Simulation summary

Fr2RbH3 (I4/mmm)
functional: SG4
ΔH_f: -0.06 eV per atom

tetragonal Co4Ni5 (I4/mmm, #139)
functional: PBEsol
ΔH_f: -0.01 eV per atom